Calculated properties

1. MnNi6As (Fm-3m, cubic): DFT (r2SCAN) bulk modulus 189 GPa
2. ScZrMnNi3(10-11) slab (R3m, rhombohedral): RPBE E_ad of H using RPBE -0.807 eV, adsorption energy of CO calculated with the RPBE functional -2.13 eV, RPBE adsorption energy of H relative to that of CO 1.32 eV